1. m-ZrO2, Pd_Zr, charge 0, atom: O with 1 Pd at 1.96 Å and 2 Zr at 2.09 to 2.12 Å, 2.0 Å from the defect: HSE06 ΔSCF on r²SCAN geometries (remark: such values missed their lab check) O 1s XPS chemical shift vs. the equivalent site in the defect-free crystal 0.55 eV, ΔEB(O 1s) relative to the perfect-crystal O site average 0.30 eV
2. Rh_2 adsorbed on Si(100)-(2×1) with every dimer terminated as OH–Si–Si–H and all OH ends on the same side of the row, lowest energy found, reactions with the surface allowed: DFT-PBEsol (remark: the same calculation in r2SCAN+rVV10 missed its lab check; an atom lies within the surface; it reacts with the surface, and a lower structure may well be missing) formation energy per atom with respect to bulk metal 0.42 eV, average binding energy per atom of the supported cluster, free-atom reference (positive = bound) 6.26 eV
3. clean Ru(0001) vs. methylated amorphous SiO2 as a proxy for SiOCH, with Si-CH3 and OH densities of 2.8 and 1.4 nm⁻², initial uptake of tricarbonyl(trimethylenemethane)ruthenium after the inhibitor acetylacetone (enol) (100 Pa; a full layer wherever it stays), at 10 Pa precursor: transition-state theory on r²SCAN+rVV10 (no better than guessing on published processes) (remark: this method missed its lab check on sticking probabilities; first steps on ideal surfaces, not a film's selectivity; one patch of a glass that a learned potential made; the slab may have a lower form; this approach missed its lab check on selectivity; uptake on Ru(0001) is rough; uptake on SiOCH may be too low) log10(R_Ru(0001)/R_SiOCH) for uptake at 150 °C 3.0
4. elementary step P2* → 2 P* on Al3Sc(111) with mixed Al/Sc termination: rev-vdW-DF2 (remark: not checked against measurements) reaction energy with each species adsorbed separately -0.55 eV